Q: What does PET-OMat-S (machine-learned potential) give for trigonal CuMnTe2 (P-3m1, No. 164)?
A: The bulk modulus B is 57 GPa.